DFT results

non-crystalline In–Ga–Zn oxide with [In]:[Ga]:[Zn] = 3:1:1, In atom (neighbours O at 2.06, 2.09, 2.11, 2.13 and 2.16 Å; nearest metal In at 3.20 Å; 2.17 Å from the defect) at an O vacancy (charge +1; the missing O was bonded to 2 In, 1 Ga and 1 Zn; nearest metals Ga at 1.6 Å, In at 2.2 Å, In at 2.3 Å, Zn at 2.6 Å and Ga at 3.2 Å)
functional: HSE06 on r2SCAN geometries
remark: not checked against measurements; a learned potential made the glass; the structure isn't a minimum in HSE06; it may ionize in a larger cell; this method's Ga and In couplings were 30 to 70% too small in two measured radicals; the isotropic part lacks core polarization; this form is never the stable one in HSE06
isotropic hyperfine constant A_iso of ¹¹⁵In: 107 MHz
principal hyperfine parameter Aii of ¹¹⁵In (smallest in magnitude): 101 MHz
middle eigenvalue of the In-115 hyperfine matrix (ordered by magnitude): 103 MHz
¹¹⁵In hyperfine interaction along the principal axis of strongest coupling: 117 MHz